At the LDA level, tetragonal Hg4S3Te [#121] (I-42m order) shows an average volume per atom of 27 Å^3/atom.

At the PBEsol level, orthorhombic AsBaCaI [#25] shows an average volume per atom of 46 Å^3/atom.

According to PBEsol, orthorhombic ReW3 [#71] (+3% uniaxial strain along [001]) has an average volume per atom of 16 Å^3/atom.

At the LDA level, tetragonal Ba2CaHf3O9 [#123] (remark: doubtful: it includes the strain energy of another functional's geometry) shows a formation enthalpy of -3.8 eV/atom.